First-principles data

| Compound | Space group | Case | Functional | Remark | Result | expt. |
|---|---|---|---|---|---|---|
| B1 magnesium selenide | - | under uniaxial strain of -3% in the [111] direction | HSE06 | - | calculated band gap 2.42 eV | unstrained MgSe (zinc blende, F-43m): band gap 4.05 eV (300 K) |
| InHOS | P21/m | - | HSE06 | - | calculated band gap 2.57 eV | - |
| ordered Nb₀.₅Ta₀.₅Al₃ | P4/mmm, no. 123 | - | HSE06 | doubtful: it includes the strain energy of another functional's geometry | formation energy -0.46 eV/atom | - |
| La₂Ni₈PtSi (lanthanum nickel platinum silicide) | Immm, no. 71 | - | PBEsol | without LO-TO splitting | highest zone-center phonon frequency 370 cm-1 | - |
| V2Os | P-3m1 | - | PBEsol | - | density of states within about 0.2 eV of the Fermi level 0.575 states/eV per atom; shear modulus (Hill average) 133.8 GPa; Young's modulus (Hill average) 347.1 GPa; elastic constant C11 454.4 GPa; elastic constant C12 193.9 GPa; elastic constant C13 203.8 GPa | - |
| Nb₄TaCN₄ | P6̄m2, no. 187 | - | HSE12s+SOC | - | calculated band gap 0.00 eV | - |
| W | Pm-3n | -1.5% biaxial strain in the (001) plane | r2SCAN | without LO-TO splitting | highest zone-center phonon frequency 268 cm-1 | - |
| Be₂Sn₂PAs₃ | C2, no. 5 | (001)-plane biaxial strain: -1.5% | PET-OMAD-S (machine-learned potential) | without LO-TO splitting | highest zone-center phonon frequency 587 cm-1 | - |